{"formula": "fluorine-terminated m-ZrO2(-111) with a F surface density of 18.0 nm⁻²", "case": "reaction Zr(HCOO)2* + F* + HCOOH(g) → Zr(HCOO)3* + HF(g) at a top Zr atom (originally bonded to 6 F; already out on the surface, 6.4 Å from its lattice site), in a rebuilt form of the surface, 1.33 nm² cell", "xc": "RPBE//r²SCAN+rVV10", "remark": "not checked against measurements; includes a rearrangement of the surface; the surface has many rebuilt forms, and lower ones may exist; the surface is metastable, as it has a lower form", "reaction energy of the ligand's uptake [eV]": 0.64}
{"formula": "α-AlF3(01-12) at its sixfold site", "case": "reaction Al(NMe2)* + F* + Ga(NMe2)3(g) → Al(NMe2)2* + GaF(NMe2)2(g) at a top Al atom (originally bonded to 6 F), 1.92 nm² cell", "xc": "rev-vdW-DF2//r²SCAN+rVV10", "remark": "not checked against measurements; a state may be metastable", "reaction energy of the ligand's uptake [eV]": 0.64}
{"formula": "HfF4(-111)", "case": "reaction Hf* + F* + Zn(C2H5)2(g) → Hf(C2H5)* + ZnF(C2H5)(g) at a top Hf atom (originally bonded to 6 F), 1.78 nm² cell", "xc": "ωB97M-V//r²SCAN+rVV10", "remark": "not checked against measurements", "reaction energy of the ligand's uptake [eV]": 1.01}
{"formula": "amorphous ZrF4", "case": "reaction ZrH* + F* + SiH4(g) → ZrH2* + SiH3F(g) at a top Zr atom (originally bonded to 6 F), 1.39 nm² cell", "xc": "ωB97M-V//r²SCAN+rVV10", "remark": "not checked against measurements; one site of one small amorphous model", "reaction energy of the ligand's uptake [eV]": 0.94}